Computed values

Calculations on Sb3Te2S2 [C2/m, monoclinic] with r²SCAN+rVV10 yield a ρλ along the worst axis of 128 ×10⁻¹⁶ Ω m².

Calculations on BaRh2Sn2 [P2_1/c, monoclinic] with r2SCAN yield a ρλ along the worst axis of 53.5 ×10⁻¹⁶ Ω m².

Calculations on ordered Hf0.5Zr1.5SnC [P3m1, trigonal] with r2SCAN yield a ρλ along the worst axis of 29.4 ×10⁻¹⁶ Ω m².

With r2SCAN, we obtain for La5Mg3 [Cmmm, orthorhombic] a ρλ along the worst axis of 26.6 ×10⁻¹⁶ Ω m² and a transport spin polarization of 4 %.